Simulation summary

Formula; System; Method; Remark; Mean E_ads(H) per atom, ref. ½ H2(g), exothermic < 0 [eV]
a layer of atomic H on the Mo(111) surface; 15.5 H atoms/nm²; BEEF-vdW on rescaled rev-vdW-DF2 geometries; the same calculation in rev-vdW-DF2 missed its lab check on pure metals; -0.35